| crystal | symmetry | method | volume [Å³ per atom] |
|---|---|---|---|
| Hg2GaBi5 | Cm | PET-OMat-S (machine-learned potential) | 31 |
| cesium hexabromotantalate(V) | R-3 | DFT (r2SCAN) | 39 |